| Crystal | Symmetry | Theory | Average electron effective mass [m₀] |
|---|---|---|---|
| ordered Ba$_{1.5}$Sr$_{0.5}$Ag$_{2}$S$_{3}$ | No. 8 | r2SCAN meta-GGA | 0.29 |